Calculated properties

* beta-tridymite silica (space group P6_3/mmc), -2.4% uniaxial strain along [11-20]: PBEsol strain energy per atom 4.688 meV per atom, uniaxial stress σ (positive in tension) -3.507 GPa
* AlInO3 (space group R32), +2.25% uniaxial strain along [0001]: r2SCAN strain energy per atom 4.022 meV per atom, uniaxial stress σ (positive in tension) 5.827 GPa
* AlCoMnNb (space group F-43m), -1.5% biaxial strain in the (001) plane: LDA strain energy per atom 7.548 meV per atom, half-trace of the in-plane stress tensor (compression negative) -6.386 GPa
* orthorhombic barium titanate, +2.4% biaxial strain in the (001) plane, other dimensions held: PBE strain energy per atom 13.65 meV per atom, half-trace of the in-plane stress tensor (compression negative) 6.693 GPa
* Hf3NbO8 (space group P-4m2), -0.8% biaxial strain in the (110) plane: PBE strain energy per atom 1.908 meV per atom, half-trace of the in-plane stress tensor (compression negative) -3.142 GPa
* Al5As3P2 (space group I-4m2), +2% uniaxial strain along [100], other dimensions held: GFN1-xTB (tight binding) strain energy per atom 3.071 meV per atom, uniaxial stress σ (positive in tension) 2.232 GPa
* CsCl-type CsI (space group Pm-3m), -1.2% biaxial strain in the (110) plane: SCAN strain energy per atom 1.209 meV per atom, half-trace of the in-plane stress tensor (compression negative) -0.335 GPa
* C3Ti4 (space group R-3m), -3% biaxial strain in the (10-10) plane: PET-OMAD-S (machine-learned potential) strain energy per atom 13.98 meV per atom, half-trace of the in-plane stress tensor (compression negative) -6.137 GPa
* Mo3S7TeW (space group P3m1), +2% biaxial strain in the (0001) plane, other dimensions held: PBE+D3(BJ) strain energy per atom 11.25 meV per atom, half-trace of the in-plane stress tensor (compression negative) 5.036 GPa
* F2O9Pb2Ti4 (space group C2/m), +1.12% shear strain between [010] and [100]: PET-OMAD-S (machine-learned potential) strain energy per atom 0.258 meV per atom, shear stress component 0.601 GPa
* monoclinic tungsten diphosphide, +3% uniaxial strain along [010]: PET-MAD-S 1.6 (machine-learned potential) strain energy per atom 8.649 meV per atom, uniaxial stress σ (positive in tension) 5.829 GPa
* Al2InN3 (space group P6_3mc), +2.25% shear strain between [1-100] and [0001]: PET-MAD-S 1.6+D3(BJ) (machine-learned potential) strain energy per atom 1.465 meV per atom, shear stress component 1.727 GPa